{"compound": "Si vacancy with added 4 H near the interface of SiO2 on the polar faces of 4H-SiC", "system": "0.7 Å inside 4H-SiC from interface 1, SiO2/4H-SiC on the (0001) Si face", "method": "r²SCAN", "remark": "one site in one model; the defect moves or rebonds away from this site; includes a wider rearrangement of the stack; not checked against measurements", "binding energy of 4 H relative to free atoms (positive = bound), in charge state 0 before and after [eV]": 15.74, "binding energy (positive if bound) relative to 4 free H atoms (Fermi level at the VBM of 4H-SiC) [eV]": 13.27, "binding energy (positive if bound) relative to 4 free H atoms (Fermi level at mid-gap of 4H-SiC) [eV]": 15.20}
{"compound": "gas-phase dissociative ionization e⁻ + Ni(allyl)(hfac) → Ni(allyl) + hfac⁺ (rearranged) + 2 e⁻", "system": "hfac: hexafluoroacetylacetonato", "method": "PBE0-D3(BJ)//ωB97X-D3(BJ)", "remark": "not checked against measurements", "thermochemical threshold at 0 K [eV]": 14.88}
{"compound": "m-ZrO2", "system": "complex formed by substitutional fluorine on the oxygen site and substitutional hafnium on the zirconium site, charge 0, spin 1/2, on the O site with 3 Zr at a mean 2.09 Å, about C1 symmetry, nucleus: O with 4 Zr at 2.14 to 2.28 Å, 2.21 Å from the atom with the most spin", "method": "r2SCAN on HSE06 geometries", "¹⁷O C_Q [MHz]": -0.49, "integrated spin magnetization in the atom's Voronoi volume [electrons]": 0.064}
{"compound": "amorphous In-Zn mixed oxide with a molar In-to-Zn ratio of 1:5", "system": "O atom (bonded to 3 In and 1 Zn; 3.41 Å from the defect) at an O vacancy (charge +2; the missing O was bonded to 1 In and 3 Zn; nearest metals Zn at 2.4 Å, Zn at 2.5 Å, Zn at 2.7 Å, Zn at 3.1 Å and In at 3.1 Å)", "method": "HSE06 on r2SCAN geometries", "remark": "such values missed their lab check; a learned potential made the glass; includes a lasting rearrangement of the glass", "¹⁷O quadrupolar coupling constant C_Q [MHz]": -3.11}
{"compound": "amorphous In-Zn mixed oxide with a molar In-to-Zn ratio of 1:2", "system": "O atom (bonded to 1 In and 2 Zn; 3.73 Å from the defect) at an O vacancy holding one H (charge +1; as H on metal; the missing O was bonded to 5 Zn; nearest metals Zn at 1.9 Å, Zn at 2.0 Å, Zn at 2.1 Å, Zn at 2.4 Å and Zn at 2.5 Å)", "method": "HSE06 on r2SCAN geometries", "remark": "such values missed their lab check; a learned potential made the glass", "¹⁷O quadrupolar coupling constant C_Q [MHz]": 4.44}
{"compound": "a-SiO2 surface at a coverage of 4.1 OH/nm²", "system": "band of the twist of CH2 bonded to C and N (mixed with the twist of CH2 bonded to two C; rock of CH2 bonded to C and N; the lower in wavenumber of 2 such; one mode per cell) at the reacting site after the step O-H* + SiMe3(NC4H8) → O-SiMe2(NC4H8)* + CH4, 1.5 nm² supercell", "method": "r2SCAN+rVV10", "remark": "one small patch, and a learned potential made the glass; the product may have lower forms", "contribution of the assigned motion to the band [%]": 27}
{"compound": "Ta2C", "space_group": "P-3m1", "system": "fluorine trapped by the carbon vacancy, F coordinated by 6 Ta", "method": "r²SCAN", "remark": "rough, from a coarse k-mesh", "Ω_rel [Å³]": 2.3}
{"compound": "Al8Mo3", "space_group": "C2/m", "system": "interstitial N next to a vacancy of Mo, vacancy on the 2a Mo site, cell with β = 101°", "method": "r2SCAN + defect scattering theory", "remark": "not checked against measurements; only the initial slope, as a whole at.% may add far less; may not be converged with the cell's size", "isotropic average of the dilute-limit defect resistivity per at.% [μΩ cm per at.%]": 2270, "dilute-limit defect resistivity per at.% for current along a [μΩ cm per at.%]": 1920, "dilute-limit defect resistivity per at.% for current along b [μΩ cm per at.%]": 3430, "c-axis residual resistivity per atomic percent in the dilute limit [μΩ cm per at.%]": 1660}
{"compound": "A-La2O3", "system": "substitutional cobalt on the lanthanum site, spin-polarized, total moment 3 μB at charge state -1 and 2 μB at charge state -2, not the lowest-energy structure but a metastable one at charge state -1", "method": "HISS", "remark": "it has rearranged away from the named sites; the host also self-traps holes; such values missed their lab check", "vertical PL energy, valence band hole captured by the defect at q = -2 [eV]": 2.98, "vertical photoionization energy for hole emission from charge state -1 [eV]": 5.60}
{"compound": "MgZn3Se4", "space_group": "P-43m", "system": "substitutional copper on the magnesium site, ordered phase of the alloy", "method": "r²SCAN", "remark": "the spin is unsure", "number of unpaired electrons in the +1 charge state": 2, "number of unpaired electrons in the 0 charge state": 1, "number of unpaired electrons in the -1 charge state": 0.0, "local magnetic moment on the Cu atom in charge state +1, within its PAW sphere [μ_B]": 0.47, "local magnetic moment on the Cu atom in charge state 0, within its PAW sphere [μ_B]": 0.38}
{"compound": "rutile (TiO2)", "system": "substitutional cobalt on the titanium site, charge 0, spin 1/2, about C1 symmetry, nucleus: O with 1 Co at 1.89 Å and 2 Ti at 1.92 to 1.98 Å, 1.89 Å from the atom with the most spin, mean of 3 alike", "method": "r2SCAN on HSE06 geometries", "remark": "a lower, rearranged state exists; in a test radical the isotropic part was over 25% off the all-electron value", "isotropic part of the ¹⁷O hyperfine tensor [MHz]": -2.74, "electron–nuclear dipolar coupling constant T for ¹⁷O (A∥ = A_iso + 2T) [MHz]": 5.70}
{"compound": "β-Si3N4(0001) with 6.0 Si-H and 6.0 NH per 100 Å²", "system": "etch step (*N)2(*NH)SiH + HF(g) + H2O(g) → (*N)2SiHF···*NH2 + H2O(g) (HF adding across the Si-N back bond (to *NH), with H2O as the proton's relay), 1.50 nm² supercell", "method": "transition-state theory on RPBE//r2SCAN+rVV10", "remark": "r2SCAN+rVV10 missed its lab check on barriers; a lower path may exist", "log₁₀[k(25 °C)/s⁻¹] for reaction from the adsorbed complex": -11.1}
{"compound": "Ni-substituted hexagonal MoSi2(10-11) (one Mo site, 4.6 Å below the Si-terminated surface)", "method": "RPBE on rescaled rev-vdW-DF2 geometries", "remark": "the same calculation in rev-vdW-DF2 missed its lab check on pure metals", "substitution energy relative to bulk Mo and ferromagnetic bulk Ni [eV]": 1.58}
{"compound": "amorphous In-Ga mixed oxide with a molar In-to-Ga ratio of 2:1", "system": "In atom (bonded to 6 O; 3.35 Å from the defect) at interstitial H (charge -1; as H on metal; nearest metals In at 1.9 Å, In at 2.0 Å, In at 2.3 Å, Ga at 3.2 Å and In at 3.3 Å)", "method": "LAK on r2SCAN geometries", "remark": "such values missed their lab check, which had only other elements; a learned potential made the glass; usually not the lowest form at this charge", "C_Q (e²qQ/h) of ¹¹⁵In [MHz]": -215}
{"compound": "single Rh atom adsorbed on monolayer 1T-HfS2", "method": "r2SCAN+rVV10", "nearest-neighbor S distance at the lowest-energy site [Å]": 2.31, "adatom height at the lowest-energy site, relative to the outermost atom of the clean surface [Å]": 0.63, "net atomic charge from Bader analysis at the most stable site [e]": 0.06, "absolute Hirshfeld spin moment of the adatom at its most stable site [μ_B]": 0.71}
{"compound": "gaseous Ti(NHMe)(NMe2)3", "system": "name: tris(dimethylamido)(methylamido)titanium", "method": "binary-encounter-Bethe (BEB) theory on Hartree-Fock orbitals with an ωB97M-V threshold", "remark": "not checked against measurements", "total electron ionization cross section at 8 eV [Å²]": 0.0983, "total electron ionization cross section at 10 eV [Å²]": 0.770, "total electron ionization cross section at 12 eV [Å²]": 1.97, "total electron ionization cross section at 15 eV [Å²]": 4.51, "total electron ionization cross section at 20 eV [Å²]": 11.1, "total electron ionization cross section at 30 eV [Å²]": 21.2}